Calculated properties

Q: What does HSE06 at r²SCAN's lattice give for $\mathrm{C_{O}}$ in B4 zinc monoxide (defect charge 0, Cs point symmetry)?
A: The ⟨d(C–Zn)⟩ (defect C, 4 neighbors, 72-site cell, 1 k-point) is 2.024 Å.